Calculated properties

Calculations on a Zn atom (bonded to 4 O; 3.98 Å from the defect) at an O vacancy holding one H (charge +1; as H on metal; the missing O was bonded to 1 In, 1 Ga and 2 Zn; nearest metals Ga at 2.0 Å, Zn at 2.2 Å, Zn at 2.4 Å, In at 3.0 Å and Ga at 3.1 Å) in InGaZnO4 in the amorphous state with LAK on r2SCAN geometries (remark: such values missed their lab check; a learned potential made the glass) yield a quadrupole coupling C_Q of ⁶⁷Zn of 16.6 MHz.